Computed values

3C-SiC (F-43m, #216), tellurium substituting for carbon, in the q = +2 charge state by r²SCAN + T-matrix (remark: not checked against measurements; the defect's scattering is probably a little low; a charged defect's resonance can depend on the cell's size) -> f<sub>res</sub>,min from the phonon scattering phase shifts, sharp or broad resonance 4.2 THz